Simulation summary

With ωB97X-D3(BJ), we obtain for the transition state of the gas-phase protolysis Pt(CH3)2(cod) + HCOOH → Pt(HCOO)(CH3)(cod) + CH4 (singlet path; cod: 1,5-cyclooctadiene) an absolute value of the imaginary frequency of 1024 cm⁻¹ and a Hirshfeld charge of the first reactant fragment of 0.39 e.
With ωB97X-D3(BJ), we obtain for the transition state of the gas-phase ligand exchange RuF5 + Si2H6 → RuHF4 + SiH3SiH2F (quartet path) an absolute value of the imaginary frequency of 265 cm⁻¹, a length of the extra ruthenium-silicon bond connecting the two reaction partners of 2.89 angstrom, a Ru–Si Mayer BO (additional inter-reactant bond) of 0.22, a Hirshfeld charge of the first reactant fragment of -0.16 e and a sum of atomic spin populations over the first reactant of 3.00.
Calculations on the transition state of the gas-phase silylation InCl3 + Si2H6 → In(SiH3)Cl2 + SiH3Cl (singlet path) with ωB97X-D3(BJ) yield an absolute value of the imaginary frequency of 246 cm⁻¹, a length of the extra indium-silicon bond connecting the two reaction partners of 2.90 angstrom, an In–Si Mayer BO (additional inter-reactant bond) of 0.23 and a Hirshfeld charge of the first reactant fragment of -0.18 e.
Calculations on the transition state of the gas-phase silylation Cu(P(CH3)3)(acac) + SiH4 → Cu(P(CH3)3)(SiH3) + Hacac (singlet path; Hacac: acetylacetone (enol), acac: acetylacetonate) with ωB97X-D3(BJ) yield an absolute value of the imaginary frequency of 1311 cm⁻¹, a length of the extra copper-hydrogen bond connecting the two reaction partners of 1.78 angstrom, a Cu–H Mayer BO (additional inter-reactant bond) of 0.19 and a Hirshfeld charge of the first reactant fragment of 0.22 e.
With ωB97X-D3(BJ), we obtain for the transition state of the gas-phase abstraction Ru(chd)(CO)3 + NH2 → Ru(cyclo[CH2CHCHCHCHCH])(CO)3 + NH3 (doublet path; chd: 1,3-cyclohexadiene) an absolute value of the imaginary frequency of 1446 cm⁻¹, a Hirshfeld charge of the first reactant fragment of 0.08 e and a sum of atomic spin populations over the first reactant of 0.42.
Calculations on the transition state of the gas-phase ligand exchange Ru(EtCp)(dmpd) + Al(CH3)3 → Ru(dmpd)(CH3) + Al(EtCp)(CH3)2 (singlet path, step 1 of 2; dmpd: 2,4-dimethylpentadienyl) with ωB97X-D3(BJ) yield an absolute value of the imaginary frequency of 135 cm⁻¹ and a Hirshfeld charge of the first reactant fragment of 0.28 e.
With ωB97X-D3(BJ), we obtain for the transition state of the gas-phase silylation IrCl3 + SiH4 → Ir(SiH3)Cl2 + HCl (triplet path, step 1 of 2) an absolute value of the imaginary frequency of 175 cm⁻¹, a length of the extra iridium-hydrogen bond connecting the two reaction partners of 1.63 angstrom, an Ir–H Mayer BO (additional inter-reactant bond) of 0.59, a Hirshfeld charge of the first reactant fragment of -0.13 e and a sum of atomic spin populations over the first reactant of 1.98.
Calculations on the transition state of the gas-phase reaction Si(CH3)3(N(CH3)2) + Si(NH2)4 → Si(CH3)3(NH2) + Si(NH2)3(N(CH3)2) (singlet path, step 2 of 2; second reactant: a molecular model of an amino group; surface modeled: silicon nitride) with ωB97X-D3(BJ) yield an absolute value of the imaginary frequency of 70 cm⁻¹ and a Hirshfeld charge of the first reactant fragment of 0.02 e.